Calculated properties

According to DFT (PBEsol), rhombohedral AuPd₂V in R3̄m has an electronic density of states near the Fermi level (within about 0.2 eV) of 0.881 states/eV per atom, a mean Fermi velocity ⟨vF⟩ of 4.186 10⁵ m/s and a ΔE (vs. P4/mmm phase) of 67.75 meV per atom.

According to r2SCAN meta-GGA, tetragonal Hg₂MgPd₅ in I4/mmm has an elastic stiffness c33 of 148.3 GPa, an elastic stiffness c44 of 76.49 GPa, a ν_VRH of 0.371, a longitudinal acoustic velocity (polycrystalline average) of 3.925 km/s, a S-wave velocity of the polycrystalline material of 1.777 km/s and a Debye temperature ΘD from the average sound velocity of 235.0 K.

At the DFT (PBEsol) level, triclinic CrPt₄ in P1̄ (-3.6% equibiaxial strain in (100)) shows an electronic density of states near the Fermi level (within about 0.4 eV) of 1.152 states/eV per atom, a maximum local spin moment of 1.989 μ_B, an E_strained − E_unstrained of 48.38 meV per atom and an average in-plane stress (tensile positive) of -15.21 GPa.

At the HSE06 hybrid DFT level, monoclinic HfLa₆Sc₂ in C2/m shows an electronic density of states near the Fermi level (within about 0.4 eV) of 1.024 states/eV per atom.

According to OFR2, orthorhombic AgMgY₂ in Amm2 has an electronic density of states near the Fermi level (within about 0.2 eV) of 1.257 states/eV per atom, a mean Fermi velocity ⟨vF⟩ of 2.393 10⁵ m/s and a ΔE (vs. P4/mmm phase) of 86.02 meV per atom.

According to r2SCAN+D3(BJ), triclinic C₈H₁₀FNO in P1̄ has a formation enthalpy of -0.36 eV/atom.

According to DFT (PBEsol), tetragonal Bi₂Cs₂Lu₂S in I4/mmm has an electronic density of states near the Fermi level (within about 0.2 eV) of 0.285 states/eV per atom.

At the PET-OMAD-S (machine-learned potential) level, ZnMgSe2 in Cm (Cm order) shows a volume of 24.2 Å3/atom.

At the DFT-LDA level, tetragonal Co₃MnNi₂Pd₂ in P4̄m2 shows a bulk modulus of 217 GPa.

According to GFN1-xTB (tight binding), zinc-blende GaN (uniaxial strain ε = -1.6% along [110]) has an E_strained − E_unstrained of 1.514 meV per atom and an axial stress under uniaxial loading (tensile positive) of -2.356 GPa.

At the r2SCAN+D3(BJ) level, KAg2PCl6 in R3 shows a formation enthalpy of -0.94 eV/atom.

According to r2SCAN meta-GGA, tetragonal Al₆TaV in P4/mmm has an electronic density of states near the Fermi level (within about 0.4 eV) of 0.194 states/eV per atom.